Computed values

| Crystal | Space group | Method | Remark | Result |
|---|---|---|---|---|
| Bi2Sr3O(150) slab | Cmcm, #63 | the study of adsorption in HSE06+D4 (starting from r²SCAN's structures) | - | HSE06-D4 E_ad of H -0.37 eV |
| Cu4Zr3Ge2(11-20) slab | P-62m, #189 | the study of adsorption in HSE06+D4 (starting from r²SCAN's structures) | - | HSE06-D4 E_ad of H -1.18 eV; ΔE_ads(OH) at the HSE06-D4 level -2.44 eV; hydrogen adsorption energy minus OH adsorption energy from HSE06 with the D4 dispersion correction 1.26 eV |
| Zr3HfN4(100) slab | Pm-3m, #221 | the study of adsorption in HSE06+D4 (starting from r²SCAN's structures) | on one of two sides that nearly tie | HSE06-D4 E_ad of H -0.47 eV; HSE06-D4 E_ad of Cl -2.56 eV; ΔE_H* − ΔE_Cl* at the HSE06-D4 level 2.09 eV |
| Ir3Ti2Li(11-20) slab | P-3m1, #164 | the study of adsorption in HSE06+D4 (starting from r²SCAN's structures) | - | HSE06-D4 E_ad of H -1.328 eV |